## ThP₂S₆ [P4₂/m], temp. 300 K
r2SCAN+rVV10 results
a-axis lattice thermal conductivity of a single 100 nm grain: 1.1 W m⁻¹ K⁻¹
grain-interior phonon thermal conductivity parallel to b at 100 nm grain size: 1.1 W m⁻¹ K⁻¹
intragrain lattice thermal conductivity along c for a grain size of 100 nm: 1.5 W m⁻¹ K⁻¹

## Sr(VO)₂(PO₄)₂ [Fdd2], temp. 600 K
r2SCAN+U results
a-axis lattice thermal conductivity of a single 100 nm grain: 2.1 W m⁻¹ K⁻¹
grain-interior phonon thermal conductivity parallel to b at 100 nm grain size: 1.8 W m⁻¹ K⁻¹
intragrain lattice thermal conductivity along c for a grain size of 100 nm: 2.6 W m⁻¹ K⁻¹